First-principles data

compound & case & theory & remark & ¹⁷O C_Q [MHz] & electric-field-gradient (EFG) asymmetry η \\
\hline
amorphous InGaZnO4 (cooled at 270 K/ps) & O atom (bonded to 2 In and 1 Zn; 2.68 Å from the defect) at interstitial H (charge -1; as a hydroxyl; nearest metals Zn at 2.4 Å, Zn at 2.5 Å, In at 2.7 Å, In at 2.8 Å and Ga at 3.2 Å) & r²SCAN & such values missed their lab check; a learned potential made the glass; metals trap two of the electrons, and in HSE06 such forms are almost never as stable as charge +1 & 4.45 & 0.75 \\